Computed values

formula, case, theory, remark, "integrated IR absorption intensity per cell, polarised along the surface normal [km/mol]"
amorphous SiO2 with 4.1 OH/nm², "band of the antisymmetric Si-O stretch of O bonded to two Si (one mode per cell) at the reacting site after the step O-H* + SiMe3(OEt) → O-SiMe2(OEt)* + CH4, 1.5 nm² surface cell", rev-vdW-DF2, "not checked against measurements; one small patch, and a learned potential made the glass; the product may have lower forms", 75